Computed values

crystal; case; functional; remark; dopant segregation energy referenced to the film's central layers (negative when segregation is favoured) [eV per Si]
a free-standing (110) film of 6 cation layers cut from rutile (P42/mnm) GeO2; 2×1 cell, bare, doped with 1 Si for Ge per 36 Å² cell, dopants in the second cation layer; PBEsol on r2SCAN+rVV10 geometries; the same calculation in r2SCAN+rVV10 missed its lab check; -0.055
vacuum-separated Hf0.5Zr0.5O2 (010) slab containing 6 cation planes and constructed from the non-centrosymmetric orthorhombic structure (space group Pca2_1); polar axis c, Hf and Zr in alternate planes, 2×1 cell, bare, doped with 1 Si for Hf per 53 Å² cell, dopants in the second cation layer; LDA on r2SCAN+rVV10 geometries; the same calculation in r2SCAN+rVV10 missed its lab check; -0.933
slab model of the antipolar orthorhombic Pbca ZrO2 (001) surface (free-standing, 6 cation layers); 10.1 × 5.3 × 5.1 Å indexing cell, bare, 1 Zr replaced by Si per 53 Å² cell, dopants in the second cation layer; one-shot HSE06 on r2SCAN+rVV10 orbitals and geometries; the same calculation in r2SCAN+rVV10 missed its lab check; -1.387